Calculated properties

triclinic Rb<sub>2</sub>CaPu<sub>3</sub>O<sub>12</sub> (P-1) by r2SCAN+U → spontaneous magnetization 0.076 T
monoclinic SbAs<sub>2</sub>Se<sub>6</sub> (C2/c), recoil-free γ-ray resonance absorption by antimony-121 by r2SCAN+rVV10 → δ<sub>IS</sub> (Sb, rel. to InSb) -4.46 mm/s, Mössbauer quadrupole coupling of antimony 0.58 mm/s, V<sub>zz</sub>(Sb) -1.33 ×10²¹ V/m², EFG asymmetry parameter η at the Sb site 0.47
ZrRuAs (P-62m) by r2SCAN → second-order elastic constant C<sub>11</sub> 316 GPa, second-order elastic constant C<sub>12</sub> 139 GPa, second-order elastic constant C<sub>13</sub> 151 GPa, second-order elastic constant C<sub>33</sub> 299 GPa, second-order elastic constant C<sub>44</sub> 92.5 GPa
monoclinic C<sub>7</sub>H<sub>11</sub>N<sub>3</sub>O<sub>4</sub> (P2<sub>1</sub>) by r2SCAN+rVV10 → electron density-of-states effective mass 10 m₀, effective density of states in the conduction band at room temperature 8.2e+20 per cm³, energy distance from the lowest conduction band to the next 0.00 eV, effective mass of a hole (m*<sub>h</sub>) 6.4 m₀, density of states effective mass of holes 6.1 m₀, N<sub>V</sub> (300 K) 3.8e+20 per cm³
orthorhombic GdClF<sub>2</sub> (Cmcm) by r2SCAN → E<sub>f</sub> -3.81 eV/atom
Cs₂LiYAt₆ (Fm-3m) by r2SCAN+rVV10 → volume 45.3 Å³ per atom
Ba3Ca13 (Amm2) by r2SCAN → (ρλ)_max (worst transport axis) 49.8 ×10⁻¹⁶ Ω m², degree of spin polarization of the current -4 %
Ti3IrS6 (R-3), 193Ir Mössbauer spectrum by r2SCAN → Ir isomer shift relative to Ir metal -1.56 mm/s
trigonal Rb<sub>2</sub>Ga<sub>2</sub>Sb<sub>2</sub>O<sub>7</sub> (P-3m1) by r2SCAN → second-order elastic constant C<sub>11</sub> 131 GPa, second-order elastic constant C<sub>12</sub> 55.9 GPa, second-order elastic constant C<sub>13</sub> 17.9 GPa, second-order elastic constant C<sub>33</sub> 51.0 GPa, second-order elastic constant C<sub>44</sub> 10.0 GPa, second-order elastic constant C<sub>14</sub> -0.4 GPa
cubic TiVMo<sub>2</sub> (F-43m) by r2SCAN → ħω_p 4.39 eV, square root of the mean-square Fermi velocity 3.61 ×10⁵ m/s, electrical resistivity times electron MFP 10.0 ×10⁻¹⁶ Ω m²
triclinic C<sub>11</sub>H<sub>9</sub>N<sub>5</sub>O<sub>6</sub> (P-1) by r2SCAN+rVV10 → CBM effective mass 4.60 m₀
Cs3Pb2NpTe6 (C2/m) by r2SCAN+rVV10 → net magnetic moment μ 0.00 μ_B/atom
cubic Fr<sub>2</sub>LiAcCl<sub>6</sub> (Fm-3m) by r2SCAN+rVV10 → average QTAIM atomic volume of Fr 43.1 Å^3, average QTAIM atomic volume of Li 3.7 Å^3, average QTAIM atomic volume of Ac 23.5 Å^3, average QTAIM atomic volume of Cl 33.9 Å^3
Y2SnSi (Amm2) by r2SCAN → 4d-projected local density of states at the Fermi level per eV per yttrium atom 0.68, 5s-projected local density of states at the Fermi level per eV per tin atom 0.005, 5p-projected local density of states at the Fermi level per eV per tin atom 0.19, 3p-projected local density of states at the Fermi level per eV per silicon atom 0.18
ZrTiNi (Pnma) by r2SCAN → elastic shear modulus 40.8 GPa, Young's modulus 111 GPa, ν 0.36, volumetric mass density 6.50 g/cm3, bulk modulus 135 GPa, universal anisotropy 0.80
orthorhombic Mn<sub>2</sub>Ni<sub>3</sub>Rh<sub>3</sub> (Pmmm) by r2SCAN → per-atom electron population of the occupied Mn(3d) states 5.6, occupied Mn 3d band centre relative to E<sub>F</sub> -2.68 eV, per-atom electron population of the occupied Ni(3d) states 8.8, occupied Ni 3d band centre relative to E<sub>F</sub> -1.99 eV, per-atom electron population of the occupied Rh(4d) states 8.4, occupied Rh 4d band centre relative to E<sub>F</sub> -2.78 eV